First-principles data

When a surface Cu atom (bonded to O, and to N of the adsorbate; 0.3 Å below the adsorbate-free surface's top heavy atom) beside reacted SiH2(NHtBu)2 (split into C8H21N2Si (on Cu and O) and OH (with O from the slab, with no bond to the surface)) on clean Cu2O(111) surface (areal coverage of 0.81 per square nanometer) is calculated with r2SCAN ΔSCF on r2SCAN+rVV10 geometries (remark: its lab check passed, but had no case like this; another termination may be more stable; the surface is metastable, as it has a lower form; includes a rearrangement of the slab; its calibration, in a metal, may not carry over; other products may be lower; less sure for a transition metal in a compound), the Cu 2p3/2 core-level binding energy (CLBE, from the surface's pre-adsorption vacuum level, aligned to one measured peak) is 937.66 eV.